DFT results

LAK on r2SCAN geometries run on non-crystalline In–Ga–Zn oxide with [In]:[Ga]:[Zn] = 1:4:1, O atom (bonded to 2 Ga and 1 Zn; 3.82 Å from the defect) at an O vacancy (charge +2; the missing O was bonded to 1 In, 1 Ga and 1 Zn; nearest metals Ga at 2.4 Å, Zn at 2.6 Å, In at 2.6 Å, Ga at 2.8 Å and Ga at 2.9 Å) (remark: such values missed their lab check; a learned potential made the glass) finished: quadrupole coupling C_Q of ¹⁷O = 5.28 MHz
HSE06 on r2SCAN geometries run on amorphous In-Ga-O with In:Ga = 1:2, O atom (bonded to 1 In and 2 Ga; 1.83 Å from the defect) at an O vacancy holding two H (charge +2; as one H on metal and a hydroxyl; the missing O was bonded to 3 Ga; nearest metals Ga at 2.0 Å, Ga at 2.1 Å, Ga at 2.3 Å, Ga at 2.8 Å and Ga at 3.1 Å) (remark: such values missed their lab check; a learned potential made the glass) finished: quadrupole coupling C_Q of ¹⁷O = -4.33 MHz